DFT results

r2SCAN on r2SCAN+rVV10 geometries predicts that an isolated HfO₂(111) slab of 8 cation planes built from the cubic P4̄3m phase (clean slab with symmetry constraints) (remark: not checked against measurements) has an energy of the parent bulk crystal relative to the bulk monoclinic (P21/c) phase of 176.4 meV per cation.